Sn4GeC3 (P-43m) was studied in PET-OMAD-S (machine-learned potential), where its bulk modulus equals 99 GPa. A film, in (11-20) orientation, of NaBiS2 (sodium bismuth sulfide) (about 8 Å thick ({110} on the underlying cubic axes)) was studied in LDA (VWN), where its calculated bandgap equals 1.7 eV. Within PET-OMAD-S+D3(BJ) (machine-learned potential), InGaSSe (R3m) is found to have a volume of 24 Å^3/atom. A neutral cobalt-on-nickel antisite defect in CoNi3Si8 (Pm-3m) (24-atom cell) was studied in GGA-PBE, where its mean outward relaxation of the nearest neighbours around the defect equals -0.028 Å and its largest displacement of a host atom equals 0.028 Å. Within r2SCAN meta-GGA, the (110) c-boron nitride surface (5.1 Å film) is found to have a mean nearest-neighbour distance of 1.482 Å, a film thickness measured between the outermost atomic centers of 3.814 Å and a minimum nearest-neighbour distance of 1.456 Å. Within SevenNet-0 (machine-learned potential), a neutral H interstitial in Sr3Ir2O7 (Ccce) (48-atom cell, from the pure elements) is found to have a formation enthalpy of -0.1 eV. Within GGA-PBEsol, a neutral W vacancy in RbW2O6 (Fm-3m) (36-atom cell) is found to have a mean outward relaxation of the nearest neighbours around the defect of 0.140 Å and a largest displacement of a host atom of 0.168 Å. Within PBE+D3, the (110) fluorite-type Al2Cu surface (10.2 Å film) (remark: doubtful: it includes the strain energy of another functional's geometry) is found to have an E_surf of 1.6 J m-2.